DFT results

compound & system & theory & remark & product desorption energy [eV] \\
\hline
α-cristobalite SiO$_{2}$(101) terminated by 4.9 non-geminal single silanol groups per nm² & reaction O-SiMe3* + Zr(NMe2)4 → O-Zr(NMe2)3* + SiMe3(NMe2) (inhibitor's displacement; following O-H* + SiMe3(NMe2) → O-SiMe3* + HNMe2; the grafted Si is bonded to one O of the surface), 1.63 nm² supercell & r2SCAN+rVV10 & not checked against measurements; includes a rearrangement after desorption; other bonds change too & -0.65 \\